r2SCAN+rVV10 run on a-Ta₂O₅ (4.7 OH/nm²), reaction O-H* + MoO2(acac)2 → O-MoO2(acac)* + Hacac (MoO2(acac)2 = bis(acetylacetonato)dioxomolybdenum), 1.27 nm² cell (remark: not checked against measurements; one patch of a glass that a learned potential made; the slab has a lower form) finished: E(adsorbed products) − E(separated reactants) = -2.11 eV, reaction energy from the separated reactants to the separated products = -0.95 eV, ΔE, separated reactants → separated products, annealed surface = -1.29 eV, energy required to desorb the gaseous product = 1.16 eV
rev-vdW-DF2 run on elementary step Si₂H₆_ad → 2 SiH₃_ad on Mo(110) with a Si precoverage of 10.7 × 10¹⁴ atoms/cm², 1.12 nm² cell (remark: not checked against measurements) finished: reaction energy for separately adsorbed reactants and products = -1.29 eV
optB88-vdW//rev-vdW-DF2 run on decomposition of adsorbed Al(CH₃)Cl₂ to adsorbed AlCl₂ and adsorbed CH₃ on Al/Co-terminated CoAl(110) (remark: this method puts whole depositions too far uphill) finished: reaction energy for separately adsorbed reactants and products = -0.21 eV
r2SCAN+rVV10 run on organosilicate glass (SiCOH) with 25% of the bridging O atoms replaced by CH₂ (Si₃₂C₁₆O₄₈H₃₂ supercell), reaction Si-C + NH3 → Si-NH2 + H-C of one molecule with one Si-C bond, at one 1.88 Å bond picked for a low transition state, with the attacked Si bonded to 1 O and 3 C, and the leaving C to 2 H and 2 Si at angles of 103°, 112° and 120° to the bond (remark: this method missed its lab check on reaction energies; the glass is a bond-switching model) finished: energy of the product minus that of the free molecule plus the empty glass = -0.40 eV